DFT results

We ran LDA on a neutral Ru antisite on the W site (RuW) in TiNbWRu in Pmmm (32-atom host supercell, chemical potentials taken from the elemental phases) (remark: doubtful: it includes the strain energy of another functional's geometry) and found that its E_f is -0.91 eV. When La₃Pt₃InGa₂ in Amm2 is calculated with PBEsol, the density of states N(E) averaged over approximately EF ± 0.4 eV is 0.626 states/eV per atom, the modulus of rigidity (Hill average) is 34.37 GPa, the modulus of elasticity (Hill average) is 92.45 GPa, the maximum phonon frequency at Γ (simulation cell) is 174.7 cm⁻¹, the ν_VRH is 0.345 and the longitudinal sound velocity vl (polycrystalline) is 3.689 km/s. When CaPb4S5 in Immm is calculated with PBEsol, the volume is 25.2 Å³ per atom. We ran LDA on a nanosheet of ZrTeSe₄ in P2/m (1L) (remark: doubtful: it includes the strain energy of another functional's geometry) and found that its ΔEf is -0.60 eV/atom. We ran r²SCAN on a thin (100)-oriented layer of ZrPd₂Cu (thickness ≈ 8 Å, indexed as {110} in the underlying tetragonal cell) and found that its density of states N(E) averaged over approximately EF ± 0.2 eV is 0.868 states/eV per atom. We ran PET-MAD-S 1.6 (machine-learned potential) on a (101)-oriented surface of Hf₂PdH₂ in I4/mmm (slab thickness = 12.2 Å) and found that its specific surface energy is 2.06 J/m2. We ran mBEEF on a (010)-oriented surface of Ga₅P₄Sb in Cm (slab thickness = 7.9 Å) (remark: doubtful: it includes the strain energy of another functional's geometry) and found that its specific surface energy is 0.70 J/m2. We ran r²SCAN on WMo3Se2Te6 in Cm and found that its calculated largest spacing between adjacent energy levels near the Fermi level is 0.665 eV and its calculated occupied-unoccupied gap is 0.665 eV. When La₃LuO₆ in R3̄ is calculated with HISS, the calculated largest spacing between adjacent energy levels near the Fermi level is 6.030 eV and the calculated occupied-unoccupied gap is 6.030 eV. When Fe on the Zn site (FeZn) (site 4 of 4) in HgZn₂Se₃ in P3m1 (1 in every 12 substituted) is calculated with r2SCAN+rVV10 (remark: doubtful: the moment doesn't fit the electron count, so bands are partly filled on this k-mesh), the net spin magnetisation per cell is 4.221 Bohr magnetons and the maximum spin magnetic moment on a single atom is 3.491 Bohr magnetons. When a neutral missing Pd atom (VPd) (site 3 of 3) in Pt₂Pd₅Al in Pbam (32-atom host supercell, chemical potentials taken from the elemental phases) is calculated with PET-OMAD-S (machine-learned potential), the E_f is 1.50 eV. When a (101̄0)-oriented surface of Ru₅Ir in P6̄2m (slab thickness = 8.1 Å) is calculated with r2SCAN+SOC, the specific surface energy is 3.64 J/m2. We ran HSE06 on a neutral Ir antisite on the Ga site (IrGa) in SrRuIrGa₂ in I4̄m2 (25-atom host supercell, chemical potentials taken from the elemental phases) (remark: doubtful: it includes the strain energy of another functional's geometry) and found that its E_f is 1.66 eV. We ran revTPSS on a nanosheet of In₂Si₂P₃Br₃ (remark: doubtful) and found that its IP is 5.83 eV. When a (100)-oriented surface of Co₂NiAl in I4̄m2 (slab thickness = 9.1 Å) is calculated with HSE06, the density of states N(E) averaged over approximately EF ± 0.2 eV is 0.300 states/eV per atom, the spin polarization near the Fermi level is 20.73 % and the maximum spin magnetic moment on a single atom is 1.829 Bohr magnetons. When Zr₂NiCu in P2₁/m is calculated with r²SCAN, the shortest nearest-neighbor distance is 2.555 Å. When a (010)-oriented surface of La₂C₂O in C2/c (slab thickness = 8.6 Å) is calculated with HSE06 (remark: doubtful: it includes the strain energy of another functional's geometry), the specific surface energy is 0.75 J/m2. We ran rVV10 on a nanosheet of WMoS₃Se in C2/m (2-layer) and found that its CBM depth below vacuum is 4.55 eV. We ran MACE-MPA-0 (machine-learned potential) on a neutral missing Rh atom (VRh) in CaRhCu₄ in F4̄3m (24-atom host supercell, chemical potentials taken from the elemental phases) and found that its E_f is 0.87 eV. When a neutral missing Sc atom (VSc) in ScZnCrO₄ in Imma (calculated in a cell of 28 atoms) is calculated with PBEsol+SOC (remark: doubtful), the net spin magnetisation per cell is 0.053 Bohr magnetons, the maximum spin magnetic moment on a single atom is 2.104 Bohr magnetons and the maximum absolute local orbital moment is 0.027 Bohr magnetons. When a (010)-oriented surface of TaNbNi in Fddd (slab thickness = 6.3 Å) is calculated with r²SCAN, the work function is 4.28 eV. When a thin (101̄0)-oriented layer of CoPt₂O₆ (~13 Å thick, indexed on the ordered crystal's axes, outermost O replaced by Se) is calculated with PBEsol, the density of states N(E) averaged over approximately EF ± 0.2 eV is 0.637 states/eV per atom, the spin polarization near the Fermi level is -25.30 % and the maximum spin magnetic moment on a single atom is 2.575 Bohr magnetons. When PdAuIn₄ in P4/mmm is calculated with HSE06 (remark: doubtful: it includes the strain energy of another functional's geometry), the ΔEf is -0.41 eV/atom. When the (10-10) surface of Mg3VRh4 in R-3m (5.0 Å film) is calculated with r²SCAN, the work function is 3.92 eV.